Calculated properties

We ran PBE+D3(BJ) on a (100)-oriented BaCdSbF surface (space group P4/nmm) (7.0 Å thick) and found that its electron affinity χ is 2.75 eV.